[HSE] Sr6Y2Ga4O15 (space group C2, no. 5): computed minimum direct band gap = 5.23 eV, bandgap calculated with spin–orbit coupling (SOC) = 5.23 eV
[r²SCAN] niobium diboride (space group I41/amd, no. 141): mean Bader effective charge Q_B of Nb = 1.44 e, mean Bader effective charge Q_B of B = -0.72 e